| Compound | System | Theory | Remark | Result |
|---|---|---|---|---|
| hydroxylated MgO(111) substrate with 13.1 × 10¹⁴ bridging OH groups/cm² | surface O atom (bonded to 2 H; accepting 2 H bonds from O, donating an H bond to F; 2.3 Å above the adsorbate-free surface's top heavy atom) beside reacted HF (split into F (on Mg) and H2O (with OH from the slab, with no bond to the surface)), surface coverage 1.09 nm⁻² | HSE06 ΔSCF on r2SCAN+rVV10 geometries | its lab check passed, but had no case like this; other products may be lower | core-level O 1s binding energy (from the vacuum level of the adsorbate-free surface, calibrated to one measured line) 536.91 eV; core-level O 1s binding-energy shift (relative to the substrate's own line) 4.83 eV |
| α-Al₂O₃ (0001), clean surface | reaction AlCl3(py)2* + 3 H* (on O) → Al vacancy holding 3 H + AlCl3(py)2(g) (py = pyridine) at a top Al atom (originally bonded to 3 O), in-plane supercell area: 1.37 nm2 | rev-vdW-DF2//r2SCAN+rVV10 | not checked against measurements; a state may be metastable; crowded by its periodic images | desorption energy of the etch product 2.40 eV |